ωB97M-V/SMD//B3LYP-D4 with no outer waters run on [Ge(C6H5O3)(OH)3(H2O)] (solvent: water), distorted octahedral, singlet, ligand bound by 1 carbonyl O and 1 phenolic O; ligand, in any protonation state: maltolate finished: Wiberg bond order from Ge to the ligand's phenolic O = 0.54, Wiberg bond order from Ge to the ligand's carbonyl O = 0.42, Wiberg bond order from Ge to hydroxide = 0.68, Wiberg bond order from Ge to water = 0.17